Simulation summary

formula	symmetry	system	theory	result
BaSr2CaSe4	P2/m	-	PET-MAD-S 1.6+D3(BJ) (machine-learned potential)	atomic volume 30.6 Å³ per atom
MgCdHgMnO4	Cm, #8	with the lattice vectors of MgCdHgZnO4	PBEsol+DMFT	largest screened d-shell local moment in the paramagnetic phase 4.750 μB; max. instantaneous d moment 4.775 μB
Y3Zn2Al	P4/mmm, #123	-	PBEsol	atomic volume 22.1 Å³ per atom
HgNi	Pm-3m	on the lattice of AuNi	r2SCAN	net magnetization 0.00 μB/atom